Computed values

rev-vdW-DF2 run on dissociation of adsorbed CHOH into adsorbed HCO and H on Ru(101̄1) (remark: this method missed its lab check) finished: forward activation barrier from the adsorbed reactant = 0.63 eV
optB88-vdW//rev-vdW-DF2 run on dissociation of adsorbed MoO₂(C₂H₅)F into adsorbed MoO₂(C₂H₄)F and H on Mo(110) (remark: the same calculation in rev-vdW-DF2 missed its lab check) finished: forward activation barrier from the adsorbed reactant = 0.58 eV